{"formula": "a Ti vacancy in a stack of amorphous HfO2 between TiN(001) electrodes with 5.2 more O per nm²", "case": "4.3 Å inside the electrode from interface 1, at a site bonded to 6 N, 8.6×10¹³ per cm²", "xc": "DFT (r2SCAN)", "remark": "one site in one model", "shortest distance between N atoms across the vacancy [angstrom]": 3.07}